| Formula | Space group | Method | Remark | Formation energy [eV/atom] |
|---|---|---|---|---|
| AgIn$_5$Se$_8$ | No. 111 | PBEsol | - | -0.46 |
| FePdAl$_2$ | No. 123 | PBEsol | - | -0.67 |
| AgAuGa2Se4 | I-4 | r2SCAN | - | -0.46 |
| ZrPdSn | No. 186 | AM05 | - | -0.79 |
| ordered In$_{0.2}$Ga$_{0.8}$P$_{0.8}$Sb$_{0.2}$ | No. 160 | SG4 | - | -0.22 |
| Sr3Be3SbAs2H3 | R3 | r2SCAN+D3(BJ)-ATM | doubtful: it includes the strain energy of another functional's geometry | -0.83 |
| Ca2CdO3 | Immm | MACE-MPA-0 (machine-learned potential) | - | -2.47 |
| Ca2Pd2Ru2Si3Ge | C2 | AM05 | doubtful: it includes the strain energy of another functional's geometry | -0.75 |
| Ti$_2$NiAl$_3$ | No. 156 | r2SCAN | - | -0.20 |
| CaScS$_2$ | No. 166 | LDA | - | -2.23 |
| CaPbCdO$_2$ICl | No. 8 | r2SCAN+rVV10 | - | -1.84 |
| Mn$_3$GaN | No. 123 | r2SCAN | not the ground state | -0.40 |
| HfSn$_2$GeO$_8$ | No. 65 | SCAN+rVV10 | doubtful: it includes the strain energy of another functional's geometry | -2.38 |
| Hf2OSe | P63/mmc | PBEsol | - | -1.58 |
| ordered CdSn$_{0.5}$Ge$_{0.5}$As$_2$ | No. 82 | r2SCAN | - | -0.18 |
| Ti$_3$SSe$_5$ | No. 156 | rVV10 | - | -1.14 |